DFT results

GAM predicts that an Ag8Au(100) slab (I4/mmm, #139) (12.9 Å thick film) has a work function φ of 3.96 eV.

HSE06 gives a Pd11V(010) slab (Cmmm, #65) (11.6 Å thick film) a work function φ of 4.93 eV.

HSE12s predicts that an Ir4NiRh4(110) slab (I4/mmm, #139) (11.3 Å thick film) has a work function φ of 5.25 eV.

mBEEF predicts that a (101)-cut slab of Bi2Ti (thickness of about 9 Å, with substitution of the outermost Bi by Sb) has a work function φ of 4.22 eV.

N12-SX predicts that a (100)-cut slab of AlSi2Zr2 (about 8 Å thick, orientation given in the ordered crystal's axes, with gallium in place of the outermost aluminum) has a work function φ of 4.02 eV.

r2SCAN predicts that an As4Ga2MgSi(100) slab (I-42m, #121) (11.5 Å thick film) has a work function φ of 4.37 eV.

HSE12s gives a BaCoFeP2(100) slab (I-4m2, #119) (3.7 Å thick film) (remark: doubtful) a work function φ of 4.01 eV.

r2SCAN predicts that a CaLa2Te3(10-10) slab (P-3m1, #164) (11.7 Å thick film) has a work function φ of 3.18 eV.